Computed values

* Hf6NiSb2 (P31m), neutral antimony-site vacancy, 27-atom cell, from the pure elements: LDA (remark: doubtful: it includes the strain energy of another functional's geometry) defect formation enthalpy ΔH_f 4.72 eV